Simulation summary

A surface Rh atom (bonded to 9 Rh, and to Al of the adsorbate; level with the adsorbate-free surface's top heavy atom) beside reacted AlMe2Cl (split into CH3AlCl (on Rh) and CH3 (on Rh)) on bare Rh(111) surface (surface concentration Γ = 1.01 nm⁻²) was studied in RPBE ΔSCF on r2SCAN+rVV10 geometries (remark: its lab check passed, but had no case like this; other products may be lower), where its Rh 3d5/2 binding energy (referenced to the Fermi level, calibrated to one measured line) equals 306.85 eV and its rhodium 3d5/2 core-electron binding energy shift (ΔCEBE) from the same level in the substrate equals -0.37 eV.